First-principles data

compound  space group  case  theory  remark  result
Ir1 Mn1 Ni1 V1  Pmmm, #47  -1% uniaxial strain parallel to [100]  WC  doubtful  net magnetic moment 0.43 μB per atom
Ta2Al  P63/mmc  -  EAM (force field)  -  volume 17.8 Å³ per atom
Br2 Cl4 Cs2 Te1  I4/mmm, #139  -  HSE  -  elastic Debye temperature 114.8 K
Ag1 Cu3 Se6 Si2  P1, #1  -  PET-OMat-S (machine-learned potential)  -  volume 22.3 Å³ per atom